- theta-Al2O3 (space group C2/m), vacancy of Al next to a vacancy of O, charge -2, spin 1/2, on the Al site with 4 O at a mean 1.77 Å and the O site with 3 Al at a mean 1.83 Å, about Cs symmetry, nucleus: Al with 6 O at 1.84 to 1.96 Å, part of the defect, 4.75 Å from the atom with the most spin: DD-PBE0 on HSE06 geometries ²⁷Al quadrupolar coupling constant 5.31 MHz, atomic spin population (Voronoi partitioning) 0.000 electrons
- AlN, hydrogen–vacancy defect pair (H_i–V_Al), charge +1, spin 3/2, about Cs symmetry, nucleus: Al with 4 N at 1.87 to 1.88 Å, 1.88 Å from the atom with the most spin, mean of 2 alike, the lower in isotropic coupling's size of 2 such: PBEsol on HSE06 geometries (remark: a state with opposed spins is lower; the ground state is unsure; the sign means little, as η is near 1) ²⁷Al quadrupolar coupling constant -2.97 MHz